Calculated properties

r²SCAN+rVV10 predicts that N<sub>2</sub>S<sub>2</sub>Te in C2/m has a m*<sub>h</sub>,b of 0.70 mₑ and a hole effective mass along the a axis of 0.71 mₑ. r²SCAN+rVV10 shifted to the HSE06 gap predicts that C<sub>8</sub>H<sub>14</sub>CaCl<sub>2</sub>N<sub>6</sub>O<sub>4</sub> in P-1 has a threshold energy for direct absorption of 1 per micrometer of 4.91 eV, a computed onset energy in excess of the band gap E<sub>g</sub> of 0.04 eV, a threshold energy for direct absorption of 10 per micrometer of 4.93 eV, a coefficient of direct absorption for 589 nm light of 0.00 per μm and a η<sub>max</sub> of an ideal 0.5 μm thick solar cell (direct transitions only) of 0.0 %. r²SCAN+U+rVV10 gives Co<sub>5</sub>MnO<sub>12</sub> in C2/m a ⟨q<sub>Bader</sub>⟩(Co) of 1.68 e, a ⟨q<sub>Bader</sub>⟩(Mn) of 2.00 e and a ⟨q<sub>Bader</sub>⟩(O) of -0.87 e. DFT (r2SCAN) predicts that Sr2Ru2As2N in C2/m has a principal EFG component V<sub>zz</sub> at the Sr site of 2.41 ×10²¹ V/m², an asymmetry parameter of the electric field gradient at Sr of 0.06, an abs(C<sub>Q</sub>) for Sr of 17.8 MHz, a highest nuclear quadrupole resonance frequency of strontium of 2.96 MHz, a principal EFG component V<sub>zz</sub> at the Ru site of 2.36 ×10²¹ V/m² and an asymmetry parameter of the electric field gradient at Ru of 0.65. DFT (r2SCAN) gives C<sub>2</sub>GeHf<sub>4</sub> in Cmcm a normalized first moment of the occupied C 2p projected density of states about E<sub>F</sub> of -3.36 eV. DFT (r2SCAN) predicts that Ga<sub>2</sub>La<sub>2</sub>Pt<sub>3</sub> in Cmcm has a rigidity modulus of 19.8 GPa, an E of 55.9 GPa, a Poisson's ratio (μ) of 0.41, a crystal density of 11.2 g/cc, a bulk modulus of 103 GPa and an elastic anisotropy index Aᵁ of 8.8. DFT (r2SCAN) predicts that Ni<sub>5</sub>P<sub>2</sub>Y in Immm has an ε<sub>2</sub>^inter(0.5 eV) of 67, an ε<sub>2</sub>^inter(0.75 eV) of 39, an ε<sub>2</sub>^inter(1 eV) of 33, an ε<sub>2</sub>^inter(1.25 eV) of 28, an ε<sub>2</sub>^inter(1.5 eV) of 23 and an ε<sub>2</sub>^inter(2 eV) of 14. DFT (r2SCAN) predicts that IO<sub>6</sub>PbRb in P6<sub>3</sub>22 has an effective mass of holes in the a–b plane of 7.7 mₑ and a hole effective mass along the c axis of 8.8 mₑ. DFT (r2SCAN) gives BaGa<sub>2</sub>InRu in P4/mmm an unscreened plasma frequency of 2.91 eV, a Fermi velocity v<sub>F</sub> (rms) of 3.82 ×10⁵ m/s, a product of resistivity and mean free path of 23.7 ×10⁻¹⁶ Ω m², a minimum plasma frequency of 2.40 eV, a largest principal value of ω<sub>p</sub> of 3.14 eV and a product of resistivity and electron mean free path along the most favourable axis of 19.7 ×10⁻¹⁶ Ω m². DFT (r2SCAN) gives AlCaIn in Pnma a principal EFG component V<sub>zz</sub> at the Ca site of 0.51 ×10²¹ V/m², an asymmetry parameter of the electric field gradient at Ca of 0.38, an abs(C<sub>Q</sub>) for Ca of 0.503 MHz, a highest nuclear quadrupole resonance frequency of calcium of 0.106 MHz, a principal EFG component V<sub>zz</sub> at the In site of 3.79 ×10²¹ V/m² and an asymmetry parameter of the electric field gradient at In of 0.34. DFT (r2SCAN) predicts that V2MoB2 in P4/mbm has an ε<sub>2</sub>^inter(3 eV) of 25 and an ε<sub>2</sub>^inter(5 eV) of 13. DFT (r2SCAN) gives Sr2BiHfO6 in P21/c a magnetisation μ<sub>0M</sub> of 0.025 T and a spin polarization P at the Fermi energy of 9 %.